DFT results

YMg₅Rh (Cmcm, #63) / DFT (PBEsol) / total magnetic moment per atom: 0.0 μB/atom